Simulation summary

[DFT-PBEsol] TiPtSi (Pnma, orthorhombic), neutral missing Si atom, supercell size: 24 atoms: average outward movement of the atoms coordinating the defect site = -0.081 Å, maximum host-atom displacement Δr_max = 0.162 Å
[DFT (LDA)] TaW3Si8 (Pmmm), neutral W vacancy (site 1 of 2), 24-atom cell, from the pure elements (remark: doubtful: it includes the strain energy of another functional's geometry): formation energy E_f = 4.1 eV
[DFT-PBE] Li3Mo2AlO6(1 0 0) surface (C2/m, monoclinic), d_slab = 9.0 Å: electron work function = 4.0 eV
[DFT (LDA)] InCu3O2 (R-3m, rhombohedral) (remark: doubtful: it includes the strain energy of another functional's geometry): formation energy from the elements = -0.5 eV per atom
[rVV10] Hf2ZrS2Se4 (Cm, monoclinic): cell volume per atom = 25 Å^3/atom
[r2SCAN+SOC] GeSiN2 (I-42d): cell volume per atom = 12 Å^3/atom
[DFT-r2SCAN] LiCoAs(0 0 1) surface (P4/nmm, tetragonal), d_slab = 18.2 Å: near-Fermi-level density of states (DOS, window half-width ≈ 0.2 eV) = 0.711 states/eV per atom
[DFT-HSE06] Na2H6SeSO10 (P1, triclinic), substitutional K on the Na site (site 1 of 2), site fraction 1/4: calculated widest DOS gap near the Fermi level EF = 6.118 eV, calculated HOMO-LUMO gap = 6.118 eV
[DFT-PBE] TiVO4(1 0 0) surface (I-4m2, tetragonal), d_slab = 3.8 Å: electron work function = 4.7 eV
[PBE0@PBE] CuPt-ordered Ga2PAs (R3m), (11-20) surface, 4.0 Å film: E_vac − E_VBM = 6.2 eV
[DFT-r2SCAN] MnCo2Pd(1 1 0) surface (P4mm, tetragonal), d_slab = 7.8 Å: net magnetic moment μ = 2.1 μB/atom
[DFT-PBE] MgZn2SeTe2(0 1 0) surface (Imm2, orthorhombic), d_slab = 4.3 Å: E_vac − E_VBM = 5.4 eV
[PBE0@PBE] β-SiC(1 1 0) surface, H-terminated 7.7 Å slab: calculated energy band gap = 3.7 eV [measured: bulk SiC (3C, F-43m): band gap = 2.36 eV (298 K)]
[DFT-PBEsol] Ge2Si3C3Sn2 (Cm, monoclinic), neutral missing Si atom (site 3 of 3), supercell size: 30 atoms, reference: pure elements (remark: doubtful): formation energy E_f = 0.3 eV
[PET-OMAD-S+D3(BJ) (machine-learned potential)] Zn6SSe5 (P1, triclinic), substitutional N on the Se site (site 2 of 5), site fraction 1/10: energy of substitution = 2.1 eV
[DFT-r2SCAN] MoSi2-type AlAu2 (I4/mmm), (001) surface, 13.1 Å film (remark: doubtful: it includes the strain energy of another functional's geometry): E_surf = 1.3 J/m²
[PBE+D3] Na3Cu5O4 (Cm, monoclinic), neutral missing O atom (next to 2 Cu), supercell size: 24 atoms, reference: pure elements: formation energy E_f = 3.9 eV
[DFT (LDA)] YInSc4N6 (Cmmm, orthorhombic): a-axis length = 4.545 Å, cell parameter along the b axis = 13.63 Å, unit-cell edge length c = 4.545 Å
[PBE+U] NiPO3 (C2/m, monoclinic) (remark: not the ground state): max. atomic spin moment ms = 1.718 Bohr magnetons
[DFT-r2SCAN] Si2CGe (Pm): near-Fermi-level density of states (DOS, window half-width ≈ 0.4 eV) = 0.055 states/eV per atom
[DFT-PBEsol] GaAl3O6(11-20) surface (R-3, rhombohedral), d_slab = 4.9 Å: E_surf = 1.5 J/m²
[DFT-r2SCAN] CuO(1 0 1) surface (P4_2/mmc, tetragonal), d_slab = 10.2 Å (remark: doubtful: it includes the strain energy of another functional's geometry): E_surf = 0.8 J/m²
[DFT (LDA)] WGeSi(1 1 0) surface (I4mm, tetragonal), d_slab = 9.2 Å: calculated energy band gap = 0.0 eV
[DFT-PBE] In2GaP3 (P3m1), neutral P vacancy (next to 1 Ga and 3 In), under +0.5% of biaxial strain in the (0001) plane ({111} on the underlying cubic axes), 24-atom cell, from the pure elements (remark: doubtful: it includes the strain energy of another functional's geometry): formation energy E_f = 2.1 eV
[DFT-PBE] NbWMo(1 0 0) surface (Fmm2, orthorhombic), d_slab = 6.3 Å: electron work function = 3.4 eV
[PET-MAD-S 1.6 (machine-learned potential)] Sn3Ge3Si4 (Cm, monoclinic): cell volume per atom = 25 Å^3/atom
[DFT-r2SCAN] FeB-type ZrSi(0 0 1) surface, d_slab = 7.9 Å: E_surf = 2.4 J/m²
[DFT-PBE] B4 ZnO(10-10) surface, d_slab = 8.5 Å: E_surf = 0.8 J/m²
[r2SCAN+D3(BJ)] Zr3TiO8 (I-42m, tetragonal), substitutional Nb on the Zr site (4-fold site), site fraction 1/12: net spin magnetization integrated over the cell = 1 Bohr magnetons, max. atomic spin moment ms = 0.415 Bohr magnetons
[SevenNet-l3i5 (machine-learned potential)] Re2C (P6_3/mmc, hexagonal), neutral missing C atom, Re-rich environment, 24 atoms per supercell: formation energy E_f = 1.0 eV
[DFT-PBE] Li2Ga2AlGe (P1, triclinic): near-Fermi-level density of states (DOS, window half-width ≈ 0.4 eV) = 0.261 states/eV per atom
[MACE-MPA-0 (machine-learned potential)] Co2NiSi6 (I4/mmm), (100) surface, 7.6 Å film: E_surf = 1.5 J/m²